At the r²SCAN+U level, cubic K2NaWF6 in Fm-3m shows a calculated band gap of 3.21 eV. According to HSE, NaGaSb4 in F222 has a calculated band gap of 1.01 eV.